Simulation summary

HSE06 hybrid DFT predicts that Te at the As position next to Si at the As position in gallium arsenide (remark: shallow levels aren't counted) has an energetically favoured charge state throughout the gap of 0 e. HSE06 hybrid DFT predicts that Ge on In's site in bixbyite In2O3 (Ia-3) (remark: shallow levels aren't counted) has an energetically favoured charge state throughout the gap of 1 e. HSE06 hybrid DFT predicts that Na at the Cd position next to Ga at the Cd position in cadmium telluride (remark: shallow levels aren't counted) has an energetically favoured charge state throughout the gap of 0 e. HSE06 hybrid DFT gives B at the Si position in zinc-blende SiGe (F-43m) (an ordered alloy) (remark: B_Si(-1) can rearrange into a lower defect; shallow levels aren't counted) an energetically favoured charge state throughout the gap of -1 e. HSE06 hybrid DFT gives interstitial H next to a Ga-on-Sb antisite in gallium antimonide (remark: shallow levels aren't counted) an energetically favoured charge state throughout the gap of -1 e. HSE06 hybrid DFT predicts that interstitial H next to interstitial H in germanium (remark: shallow levels aren't counted) has an energetically favoured charge state throughout the gap of 0 e. HSE06 hybrid DFT gives Sn at the Ga position next to Si at the Ga position in gallium nitride (remark: shallow levels aren't counted) an energetically favoured charge state throughout the gap of 2 e. HSE06 hybrid DFT gives Mg at the Zn position next to Cl at the O position in zinc oxide (remark: shallow levels aren't counted) an energetically favoured charge state throughout the gap of 1 e. HSE06 hybrid DFT predicts that P at the Si position in 3C-silicon carbide (F-43m) (remark: shallow levels aren't counted) has an energetically favoured charge state throughout the gap of 1 e. HSE06 hybrid DFT predicts that a Se monovacancy next to Ta at the W position in 2H-tungsten diselenide (remark: shallow levels aren't counted) has an energetically favoured charge state throughout the gap of -1 e. HSE06 hybrid DFT gives F on O's site next to F on O's site in alpha-SnO (P4/nmm) (remark: shallow levels aren't counted) an energetically favoured charge state throughout the gap of 2 e. HSE06 hybrid DFT gives Sn at the Ga position in IGZO (P2/m) (an ordered alloy) (remark: shallow levels aren't counted) an energetically favoured charge state throughout the gap of 1 e. HSE06 hybrid DFT gives interstitial O next to interstitial O in silicon (remark: shallow levels aren't counted) an energetically favoured charge state throughout the gap of 0 e. HSE06 hybrid DFT gives C at the As position next to C at the As position in aluminum arsenide (remark: shallow levels aren't counted) an energetically favoured charge state throughout the gap of -2 e. HSE06 hybrid DFT gives S at the As position next to S at the As position in CuAu-type InGaAs2 (an ordered alloy) (remark: shallow levels aren't counted) an energetically favoured charge state throughout the gap of 2 e. HSE06 hybrid DFT gives Al on Mg's site next to Na on Mg's site in MgO (Fm-3m) (remark: shallow levels aren't counted) an energetically favoured charge state throughout the gap of 0 e.